r²SCAN on HSE06 geometries gives In on Ga's site next to S on O's site in beta-Ga2O3 (C2/m) (charge +1, spin 1/2, on the O site with 3 Ga at a mean 1.91 Å and the Ga site with 6 O at a mean 2.00 Å, about C1 symmetry, nucleus: S with 2 Ga at 2.23 to 2.34 Å, 1 O at 2.39 Å and 1 In at 2.53 Å, part of the defect and with the most spin) (remark: this charge is never the stable one) a CQ(³³S) of -27.1 MHz and a Voronoi spin population of the atom of 0.456 electrons. PBEsol on HSE06 geometries gives the (S_O–Va_O) defect complex in monoclinic HfO2 (P21/c) (charge -1, spin 1/2, on the O site with 3 Hf at a mean 2.08 Å and the O site with 3 Hf at a mean 2.08 Å, about C1 symmetry, nucleus: S with 4 Hf at 2.37 to 3.03 Å and 1 O at 2.72 Å, part of the defect, 2.37 Å from the atom with the most spin) (remark: this charge is never the stable one) a CQ(³³S) of -6.31 MHz and a Voronoi spin population of the atom of 0.039 electrons.